Simulation summary

| crystal | system | method | remark | result |
|---|---|---|---|---|
| (101)-oriented alpha-cristobalite SiO2 with 4.9 Q3 Si-OH surface sites per nm² | band of the Si-O stretch of O bonded to Hf and Si (mixed with the Hf-O stretch of O bonded to Hf and Si; one mode per cell) at the reacting site before the step Hf-O-H* + HfCl4 → Hf-O-HfCl3* + HCl (earlier: HfCl4 binds at O-H and loses Cl as HCl, then H2O replaces the grafted group's Cl with OH, releasing HCl (three times)), simulation cell of 1.6 nm² | GGA-PBEsol | - | mean internuclear distance r of the bonds taking part in the stretch 1.619 Å |
| β-Si3N4(0001) surface terminated with 6.0 NH2 and 6.0 NH per nm² | band of the N-H stretch of hydrogen-bonded NH bonded to two Si (mixed with the antisymmetric C-H stretch of CH2 bonded to C and Si; the lower in wavenumber of 2 such; 2 modes per cell) at the reacting site after the step N-H* + Si(nPr)Cl3 → N-Si(nPr)Cl2* + HCl, simulation cell of 1.5 nm² | r2SCAN+rVV10 | the product may have lower forms | mean internuclear distance r of the bonds taking part in the stretch 1.040 Å; longitudinal interatomic force constant (Cartesian IFC) of the bond 30.7 eV/Å²; share of the assigned vibration in the band 48 %; H···N hydrogen-bond length 1.82 Å |
| hydrogen-terminated Si(110) surface | band of the Ge-H stretch of GeH bonded to Ge and two Si (2 modes per cell) at the reacting site before the step H* + H* → H2(g) (at two bonded surface atoms (Ge-H and Ge-H)), simulation cell of 1.3 nm² | GGA-PBEsol | - | mean internuclear distance r of the bonds taking part in the stretch 1.548 Å |
| hydroxylated (-111) face of monoclinic-phase HfO2 with singly coordinated OH at 2.3 nm⁻² and bridging OH at 2.3 nm⁻² | band of the Hf-O stretch of OH bonded to Hf (mixed with the torsion of OH bonded to Hf; 2 modes per cell) at the reacting site before the step O-H* + HfI4 → O-HfI3* + HI, simulation cell of 1.3 nm² | r2SCAN+rVV10 | - | mean internuclear distance r of the bonds taking part in the stretch 2.037 Å; longitudinal interatomic force constant (Cartesian IFC) of the bond 12.6 eV/Å² |